Computed values

Calculations on Heusler Pd2HfAl with RPBE (remark: not checked against measurements; the lattice has imaginary phonons at 295 K in one or more functionals) yield a ρλ at constant λ of 11.3 ×10⁻¹⁶ Ω m².
With r2SCAN + spin-orbit coupling, we obtain for Ti5Si3 (P6_3/mcm, #193) (remark: not checked against measurements) a ρ₀λ product along a (constant mean free path approximation) of 26.9 ×10⁻¹⁶ Ω m², a c-axis ρ₀λ figure of merit in the constant-mean-free-path approximation of 16.3 ×10⁻¹⁶ Ω m² and a (ρ₀λ)_avg, average over transport directions, constant mean free path of 22.1 ×10⁻¹⁶ Ω m².
With LAK, we obtain for Zr2Ni7 (C2/m, #12) (r2SCAN structure, axes a < c < b) a ratio λ/⟨σ⟩ of mean free path to direction-averaged conductivity (constant λ) of 12.9 ×10⁻¹⁶ Ω m².
Calculations on K (Im-3m) (r2SCAN structure) with DFT (PBEsol) yield a ρλ at constant λ of 22.9 ×10⁻¹⁶ Ω m².